Computed values

Calculations on Ba2CdBi2 [Cmc21] with HSE06 hybrid DFT yield a theoretical E_g^dir of 0.480 eV.
With HSE06 hybrid DFT, we obtain for Ca6IrO [P-31m] a ΔH_f of -0.66 eV per atom.
Calculations on La4BiS7 [P-4m2] (at 4 GPa) with DFT-LDA yield a mean density of states in a window of roughly ±0.4 eV centred on E_F of 0.210 states/eV per atom.
Calculations on IrCo6Ni5 [Cmmm] (+1.5% [001] uniaxial strain) with PET-OMat-S (machine-learned potential) yield an E_strain of 1.424 meV per atom and a σ (uniaxial, tension positive) of 2.714 GPa.
With r2SCAN meta-GGA, we obtain for Nb2Ir5Mn [Amm2] a calculated density of 16.76 g/cm³, an average nearest-neighbor distance of 2.708 angstrom, an a-axis lattice constant of 4.458 angstrom, a lattice parameter b of 5.591 angstrom, a lattice parameter c of 9.553 angstrom and a mean Nb-site bond distance (CN = 12) of 2.770 angstrom.
Calculations on CaCrOF4 [Fdd2] with PBE+U yield a total magnetic moment per atom of 0.29 Bohr magnetons per atom.
With HSEsol, we obtain for Sr2MnO3 [C2/c] (+2% (001) biaxial strain) (remark: not the ground state) a total magnetic moment per atom of 0.83 Bohr magnetons per atom.
Calculations on Ca2LaNaSe4 [Cmmm] (on the lattice of Ca2LaAgSe4) with HSE06 hybrid DFT yield an average nearest-neighbor distance of 2.976 angstrom and a mean Na-site bond distance (CN = 6) of 2.997 angstrom.
Calculations on Ru2Ir3Ag3 [Pmm2] with DFT (PBEsol) yield a mean density of states in a window of roughly ±0.2 eV centred on E_F of 1.306 states/eV per atom.
With r2SCAN meta-GGA, we obtain for a nanosheet of PdNb2Te6 a mean density of states in a window of roughly ±0.2 eV centred on E_F of 0.250 states/eV per atom.
Calculations on Cs2Sc2As2O [I4/mmm] with SCAN+rVV10 yield a theoretical E_g^dir of 0.444 eV.
Calculations on LaCrO3 [Pnma] with HSE06 hybrid DFT (remark: not the ground state) yield a total magnetic moment per atom of 0.60 Bohr magnetons per atom.
Calculations on Nb2WMoCo8 [P3m1] with HSE06 hybrid DFT (remark: doubtful: a missing or small moment may come from starting with too little spin, or none) yield a mean density of states in a window of roughly ±0.4 eV centred on E_F of 0.835 states/eV per atom.
Calculations on NiAgPd3Al [P-6m2] with HSE06 hybrid DFT (remark: doubtful) yield a mean density of states in a window of roughly ±0.2 eV centred on E_F of 0.247 states/eV per atom.
Calculations on Ni5GaAs [P4/mmm] with r2SCAN meta-GGA yield an atomic volume of 11.9 Å³ per atom.
With DFT (PBEsol), we obtain for SrMoO4 [I41/amd] an elastic stiffness coefficient c33 of 149.8 GPa, an elastic stiffness coefficient c44 of 21.10 GPa, a Poisson's ratio (Hill) of 0.350, a polycrystalline longitudinal sound velocity of 4.805 km s⁻¹, a speed of sound (shear waves, polycrystal) of 2.307 km s⁻¹ and a Debye temperature Θ_D from the average sound velocity of 302.8 K. Measurements on SrMoO4 (I41/a) find a Poisson's ratio of 0.278 (298 K, Hill average from single-crystal elastic constants, ultrasonic pulse), a longitudinal speed of sound of 5.106 km/s (298 K, Hill average from single-crystal elastic constants, ultrasonic pulse) and a transverse speed of sound of 2.83 km/s (298 K, Hill average from single-crystal elastic constants, ultrasonic pulse). Measurements on SrMoO4 (scheelite, I41/a) find a Debye temperature of 252 K (from elastic constants).